When Pd substituting for Au (Pd_Au) in purple plague (Al2Au) (Fm-3m) (1/8 substitution) is calculated with DFT (PBEsol), the density of states within about 0.4 eV of the Fermi energy is 0.312 states/eV per atom.
When C6 Hf1 Ta2 W3 (Pm) is calculated with SCAN, the density of states within about 0.4 eV of the Fermi energy is 0.342 states/eV per atom.
When Zn substituting for Al (next to 8 Al and 4 W) in NbWAl6 (P4/mmm) (8.33% Zn) is calculated with r2SCAN meta-GGA, the density of states within about 0.4 eV of the Fermi energy is 0.277 states/eV per atom.
We ran RPBE on a neutral Te vacancy in AgAlTe2 (R-3m) (28-atom cell) and found that its density of states within about 0.4 eV of the Fermi energy is 0.203 states/eV per atom.
When HfTiV2O8 (C222) is calculated with AM05, the density of states within about 0.4 eV of the Fermi energy is 0.433 states/eV per atom, the spin polarization P close to the Fermi level is 87.68 % and the maximum spin magnetic moment on a single atom is 0.954 μ_B.
When Ti5S8 (C2/m) is calculated with DFT (PBEsol), the density of states within about 0.4 eV of the Fermi energy is 0.524 states/eV per atom.
We ran optB86b-vdW on ordered TiS1.5Se0.5 (P3m1) (remark: doubtful: the average over energy may be far from the value at the Fermi level itself, and can even change the other way) and found that its density of states within about 0.4 eV of the Fermi energy is 0.421 states/eV per atom.
When P substituting for Se (P_Se) in ordered PdTeSe0.5S0.5 (Pm) (1/4 substitution) is calculated with rev-vdW-DF2, the density of states within about 0.4 eV of the Fermi energy is 0.416 states/eV per atom.
When Ge2 Pt3 (Cmcm) is calculated with DFT (PBE), the density of states within about 0.4 eV of the Fermi energy is 0.411 states/eV per atom.
When Pd1 Pt1 Si1 (I-4m2) is calculated with DFT (PBE), the density of states within about 0.4 eV of the Fermi energy is 0.393 states/eV per atom.
We ran vdW-DF2 on Sb substituting for Te (Sb_Te) (site 1 of 8) in ordered W0.25Mo0.75Te2 (Pm) (1/16 substitution) and found that its density of states within about 0.4 eV of the Fermi energy is 0.354 states/eV per atom.
When a neutral Ta self-interstitial (Ta_i) in C1 Ta1 Zr2 (P63/mmc) (32-atom simulation cell) is calculated with r2SCAN meta-GGA, the density of states within about 0.4 eV of the Fermi energy is 0.618 states/eV per atom.
We ran DFT (PBEsol) on a neutral Ti-site vacancy (V_Ti) in Mo1 Ti1 (Cmmm) (32-atom simulation cell) and found that its density of states within about 0.4 eV of the Fermi energy is 1.075 states/eV per atom.
We ran DFT (PBEsol) on Ge2 Ni1 Pd2 Pt1 Si2 (Pm) and found that its density of states within about 0.4 eV of the Fermi energy is 0.283 states/eV per atom and its E_mix (ref. PtPd2NiGe4 and PtPd2NiSi4, both Pm) is 6.959 meV atom⁻¹.
When As substituting for Si (As_Si) (site 2 of 5) in C1 Si5 (P3m1) (1/20 substitution) is calculated with DFT-LDA, the density of states within about 0.4 eV of the Fermi energy is 0.161 states/eV per atom.
When Pb substituting for Al (Pb_Al) (site 2 of 3) in Al5 As6 In1 (P-3m1) (x_Pb = 20%) is calculated with DFT (PBEsol), the density of states within about 0.4 eV of the Fermi energy is 0.347 states/eV per atom.